First-principles data

Q: What does PBEsol give for MnW$_{2}$Co$_{3}$Pt$_{3}$Ni$_{3}$ [P$\bar{1}$] (remark: doubtful: it relaxed to a cell whose proportions differ from the given one's by over 8%)?
A: The enthalpy of mixing ΔH$_{mix}$ from the Pmmm end members MnCoPtNi and WCoPtNi is -61.93 meV per atom, the Hill-averaged Poisson ratio is 0.289, the polycrystalline longitudinal sound velocity is 5.396 km/s, the transverse elastic wave velocity in the polycrystal is 2.940 km/s and the Θ$_{D}$ (elastic) is 420.9 K.